HISS gives the O-centered Hf₂O dangling bond near the monolayer WS₂–amorphous HfO₂ interface after H addition (a-HfO₂ side of interface 2, d = 1.2 Å) (remark: one site in one model; shallow levels aren't counted; a lower structure may be missing) a stable charge across the gap of monolayer WS2 of 0.00 e.